Q: What does r²SCAN give for a (010)-oriented surface of Ca3Ga2Ge2 (Immm, orthorhombic) (8.9-Å-thick slab)?
A: The work function is 3.55 eV.

Task: estimate the GGA-PBEsol result for the (001) surface of TiNb2Ge6 (C222) (13.5 Å film).
Answer: work function 4.20 eV